With rev-vdW-DF2, we obtain for Ru(cyclo[CCHCHCHCHCH])(ads) on ruthenium (10-11) a shortest adsorbate-surface Ru-Ru bond length of 2.38 Å, a d(C_ads–Ru_surf), shortest of 2.16 Å, a Ru–C bond length in the adsorbate of 2.03 Å and a maximum C-C bond length within the adsorbate of 1.46 Å.